First-principles data

We ran r²SCAN with HSE06 band edges on a Gd_C center in Si2CN4 [Aea2] (growth conditions Δμ_Gd = -4.99 eV and Δμ_C = 0 eV, measured from the elemental solids or gases) (remark: the host itself is unstable; the chemical potentials are unsure; not converged with the cell's size; the guest's 4f shell is frozen; not checked against measurements) and found that its formation energy with Fermi level at valence band top (charge +2) is 2.16 eV, its formation energy with Fermi level at valence band top (charge +1) is 3.82 eV, its formation energy with Fermi level at valence band top (charge 0) is 5.60 eV and its formation energy with Fermi level at valence band top (charge -1) is 8.37 eV.
We ran r²SCAN+rVV10 with HSE06 band edges on a Fe_Mo center in 2H-MoTe2 [P63/mmc] (growth conditions chosen to minimise the dopant's formation energy, chemical potentials of -0.1 eV (Fe) and -0.72 eV (Mo) referenced to the elements) (remark: a lower state may be missing; not checked against measurements) and found that its formation energy with Fermi level at valence band top (charge +2) is 1.05 eV.
We ran r²SCAN+rVV10 with HSE06 band edges on interstitial Ti in MgZnSe2 [P-4m2] (an ordered alloy, in the growth that favours it most, with chemical potentials relative to the elements of -1.02 eV for Ti) (remark: a lower state may be missing; not checked against measurements) and found that its formation energy with Fermi level at valence band top (charge +2) is -0.97 eV, its formation energy with Fermi level at valence band top (charge +1) is 0.72 eV and its formation energy with Fermi level in mid gap is 1.97 eV.
When a Ca_In center in InAl3P4 [P-43m] (chemically ordered alloy, elemental reservoirs (Δμ_i = 0 for all species)) is calculated with HSE06 (remark: not converged with the cell's size; a lower state may be missing; not checked against measurements), the formation energy with Fermi level at valence band top (charge 0) is 1.00 eV.
When an Au_i center in zeta-Nb2O5 (at the chemical-potential limit giving the lowest formation energy, Δμ(Au) = 0 eV (elemental reference)) is calculated with r²SCAN with HSE06 band edges (remark: a lower state may be missing; not checked against measurements), the formation energy with Fermi level at valence band top (charge +3) is -3.40 eV, the formation energy with Fermi level at valence band top (charge +2) is -1.19 eV, the formation energy with Fermi level at valence band top (charge +1) is 0.30 eV and the formation energy with Fermi level in mid gap is 2.34 eV.
When a Pd_Ga center in GaAl7N8 [Cm] (alloy with ordered site occupancies, growth conditions best suited to forming the defect, μ_Pd − μ_Pd(elemental) = -1.05 eV, μ_Ga − μ_Ga(elemental) = -0.27 eV) is calculated with r²SCAN with HSE06 band edges (remark: not checked against measurements), the formation energy with Fermi level at valence band top (charge +2) is 4.38 eV, the formation energy with Fermi level at valence band top (charge +1) is 4.87 eV, the formation energy with Fermi level at valence band top (charge 0) is 6.21 eV, the formation energy with Fermi level at valence band top (charge -1) is 8.97 eV, the formation energy with Fermi level at valence band top (charge -2) is 12.68 eV and the formation energy with Fermi level in mid gap is 6.21 eV.
We ran r²SCAN with HSE06 band edges on an Au_Al center in luzonite Ga3AlAs4 (alloy with ordered site occupancies, growth conditions best suited to forming the defect, μ_Au − μ_Au(elemental) = 0 eV, μ_Al − μ_Al(elemental) = -1.17 eV) (remark: the defect may not keep this charge in a larger cell; not checked against measurements) and found that its formation energy with Fermi level at valence band top (charge +2) is 2.39 eV.
We ran r²SCAN with HSE06 band edges on a Mn_i center in InAl7N8 [Cm] (chemically ordered alloy, μ_Mn − μ_Mn(element) = -1.12 eV) (remark: a lower state may be missing; an unsure finite-size correction; not checked against measurements) and found that its formation energy with Fermi level at valence band top (charge +4) is -0.45 eV and its formation energy with Fermi level at valence band top (charge +3) is -0.19 eV.
We ran r²SCAN+rVV10 with HSE06 band edges on a Cl_As center in Al4Sb3As [P-43m] (alloy with ordered site occupancies, growth conditions best suited to forming the defect, μ_Cl − μ_Cl(elemental) = -2.47 eV, μ_As − μ_As(elemental) = -1.22 eV) (remark: not checked against measurements) and found that its formation energy with Fermi level at valence band top (charge +2) is 0.84 eV, its formation energy with Fermi level at valence band top (charge +1) is 1.82 eV, its formation energy with Fermi level at valence band top (charge 0) is 2.51 eV, its formation energy with Fermi level at valence band top (charge -2) is 5.98 eV and its formation energy with Fermi level in mid gap is 2.26 eV.
We ran r²SCAN with HSE06 band edges on Re on Cd's site in zinc-blende CdS [F-43m] (with chemical potentials relative to the elements of 0 eV for Re and 0 eV for Cd) (remark: not checked against measurements) and found that its formation energy with Fermi level at valence band top (charge +2) is 1.09 eV, its formation energy with Fermi level at valence band top (charge +1) is 2.14 eV and its formation energy with Fermi level in mid gap is 3.19 eV.
When a K_i center in clausthalite (PbSe) (at the chemical-potential limit giving the lowest formation energy, Δμ(K) = -1.45 eV (elemental reference)) is calculated with r²SCAN+rVV10 with HSE06 band edges (remark: a lower state may be missing; the guest may have taken a host atom's site; not checked against measurements), the formation energy with Fermi level at valence band top (charge +1) is 1.58 eV and the formation energy with Fermi level in mid gap is 1.94 eV.
When an As_O center in Dy2O3 [Ia-3] (growth conditions chosen to minimise the dopant's formation energy, chemical potentials of 0 eV (As) and -3.94 eV (O) referenced to the elements) is calculated with r²SCAN with HSE06 band edges (remark: the guest's 4f shell is frozen; not checked against measurements), the formation energy with Fermi level at valence band top (charge +2) is -1.52 eV and the formation energy with Fermi level at valence band top (charge +1) is 0.33 eV.